Computed values

formula; space group; functional; frequency ω of the strongest infrared-active mode [cm-1]; integrated intensity of the strongest infrared absorption band [km/mol]; summed IR intensity ΣI_IR [km/mol]; maximum polar-mode LO frequency ωLO [cm-1]
BaGdAuSe3; Cmcm, no. 63; r²SCAN+rVV10 and PBEsol; 117; 371; 1188; 186
Ba2InMoO6; I4/mmm, no. 139; r²SCAN+U and HSE06; 549; 2980; 11669; 766
Ag2MnTeO6; R3; r²SCAN+U and HSE06; 463; 2297; 6380; 681
MgTi4(PO4)6; R-3; r²SCAN; 941; 11068; 53343; 1289
alpha-selenium dioxide; -; r²SCAN+rVV10 and r²SCAN; 504; 581; 2321; 945
Ba2Zn(BO3)2; R-3m, no. 166; r²SCAN; 1209; 5304; 8332; 1323
Ca2InRuO6; C2/m, no. 12; r²SCAN and HSE06; 577; 2176; 11533; 774
MgMo2O7; P21/c; r²SCAN; 794; 1476; 7199; 1032
AlWO4; Cmmm, no. 65; PBEsol+U; 229; 1595; 7107; 855
SrBi2O(BO3)2; P63/m, no. 176; r²SCAN+rVV10 and r²SCAN; 1294; 3532; 11189; 1376
BaFeF4; Cmc21, no. 36; PBEsol+U; 209; 303; 1426; 501
K3GeO3(NH2); P-1, no. 2; r²SCAN; 724; 476; 3501; 3365
cubic hafnium pyrovanadate; Pa-3, no. 205; r²SCAN; 808; 10925; 18153; 1031
YCd4O(BO3)3; Cm, no. 8; r²SCAN; 1232; 3248; 13350; 1351
Cu3POSe3; Cm; r²SCAN; 998; 985; 2492; 1019
Ni5O6; C2/m, no. 12; r²SCAN+U and HSE06; 533; 1518; 5573; 642
(UO2)2(C2O4)(OH)2·2H2O; P-1, no. 2; r²SCAN+rVV10 and r²SCAN; 3107; 5948; 23932; 3561
Pd2ZrO6; P-31m, no. 162; r²SCAN; 517; 5787; 10980; 695
FeGeSbO6; P-31c, no. 163; r²SCAN+U and HSE06; 514; 2592; 8305; 744
La3YV4O16; C222, no. 21; r²SCAN; 777; 5662; 23961; 947
NdBi2O4I; P4/mmm, no. 123; r²SCAN; 254; 5402; 7974; 511
Ba(SCN)2 (barium thiocyanate); C2/c, no. 15; r²SCAN; 2098; 1461; 2964; 2130
Hf2Ni2AlSb; I-42d; r²SCAN; 224; 434; 1812; 318
Ca10(PO4)6Se; P-3, no. 147; r²SCAN; 1012; 7364; 26091; 1140
Mg2ZnN2; I4/mmm; r²SCAN; 360; 2124; 3915; 823
InGe2NbO8; I-4m2, no. 119; r²SCAN; 697; 4635; 11673; 898
half-Heusler CePdBi; -; r²SCAN+rVV10 and HSE06; 133; 196; 196; 142
MgScInS4; Imma, no. 74; r²SCAN; 289; 796; 4125; 404
Cs2PtI6; Fm-3m; r²SCAN+rVV10 and r²SCAN; 53; 122; 200; 179
arsenopyrite-type FeAsSe; -; r²SCAN; 290; 820; 2404; 374
C2H2O4Pb (lead formate); P212121, no. 19; r²SCAN+rVV10 and r²SCAN; 1548; 1947; 5936; 3033
Rb7Au5O2; Immm, no. 71; r²SCAN; 524; 1065; 2141; 553